Computed values

Task: estimate the r2SCAN+DMFT at 600 K with a fixed double counting, paramagnetic, with an assumed rate for phonons result for Co3MnB4 (space group Pm, monoclinic) (remark: with mostly assumed scattering).
Answer: ρ_DMFT(600 K) 141 uOhm cm

Q: What does PBEsol give for double perovskite WMnBa2O6 (space group Fm-3m, cubic) (temperature: 300)?
A: The relative contribution of four-phonon processes to the scattering of heat-carrying modes at 300 K, from the Boltzmann transport equation with the PBEsol functional is 21.2 % and the PBEsol BTE phonon MFP at 50% thermal conductivity accumulation at 300 K is 3.4 nm.

Task: estimate the isotropic Eliashberg theory in r2SCAN result for CaTi4Rh5 (space group P4/mmm).
Answer: Tc from the isotropic Eliashberg equations using r2SCAN with any SOC correction applied 9.3 K

Task: estimate the r2SCAN result for Cu2SiS3 (space group P21/c, monoclinic).
Answer: volumetric mass density 3.79 g/cc, ΔE vs. competing phases 44 meV atom⁻¹ and cohesive energy of the solid 4.07 eV/atom
In experiments on Cu2SiS3 (tetragonal), the density is 3.63 g/cm³ (300 K, low-temperature allotrope).

Q: What does r2SCAN+rVV10 give for SnCu2Th2 (space group P4/mbm, tetragonal)?
A: The net magnetic moment μ is 0.00 Bohr magnetons per atom.

Task: estimate the r2SCAN result for Ga2Ag3Ca (space group P6/mmm, hexagonal).
Answer: average volume per atom 19.8 Å³/atom

Task: estimate the r2SCAN+rVV10 result for MoMg3N4 (space group Pmn21, orthorhombic).
Answer: volumetric mass density 3.68 g/cc, ΔE vs. competing phases -62 meV atom⁻¹ and cohesive energy of the solid 4.86 eV/atom

Q: What does r2SCAN+rVV10 give for Sn4Cu4Nd3 (space group Immm, orthorhombic)?
A: The average volume per atom is 21.6 Å³/atom.

Q: What does r2SCAN give for InPtGe (space group P4/nmm, tetragonal)?
A: The rigidity modulus is 28 GPa and the Young's modulus is 78 GPa.

Task: estimate the r2SCAN result for the (101) surface plane of gugiaite (BeCa2Si2O7).
Answer: surface energy 1.12 J m-2

Task: estimate the HSE06 result for LiNaSe (space group Pnma, orthorhombic).
Answer: calculated smallest direct gap 3.55 eV

Task: estimate the r2SCAN result for Ga4Dy3Sm2 (space group P21/c, monoclinic).
Answer: volumetric mass density 7.80 g/cc, ΔE vs. competing phases -4 meV atom⁻¹ and D(EF) 0.67 per eV per atom

Task: estimate the r2SCAN result for Zr6ON (space group P-31c).
Answer: net magnetic moment μ 0.00 Bohr magnetons per atom

Task: estimate the r2SCAN+rVV10 result for the (20-1) surface plane of Ga2InTe3 (space group C2/m, monoclinic).
Answer: surface energy 0.12 J m-2

Q: What does r2SCAN+rVV10, from the optical spectrum give for rock-salt PaN?
A: The Drude plasma frequency is 4.72 eV.

Q: What does HSE06 give for ordered CdSe0.5S0.5 (space group P-4m2, tetragonal)?
A: The average volume per atom is 27.2 Å³/atom.